Computed values

Calculations on B1 CsI (+1% isotropic strain within the (111) plane) with DFT (PBEsol) yield an E(ε) − E(0) of 0.321 meV per atom and a mean in-plane stress σ<sub>∥</sub> (positive = tensile) of 0.096 GPa.
With EAM (force field), we obtain for Fe<sub>3</sub>PtNi<sub>8</sub> in Pmmm (-1.5% isotropic strain within the (001) plane) an E(ε) − E(0) of 2.517 meV per atom and a mean in-plane stress σ<sub>∥</sub> (positive = tensile) of -2.543 GPa.
Calculations on IrRhCo<sub>2</sub> in Cm (-1% strain applied along the [010] axis) with PET-OMat-S (machine-learned potential) yield an E(ε) − E(0) of 1.259 meV per atom and a uniaxial normal stress (compression negative) of -3.167 GPa.
Calculations on Cd2SeTe in R3m (+3% biaxial strain in the (0001) plane) with PET-OMat-S (machine-learned potential) yield an E(ε) − E(0) of 12.62 meV per atom and a mean in-plane stress σ<sub>∥</sub> (positive = tensile) of 1.974 GPa.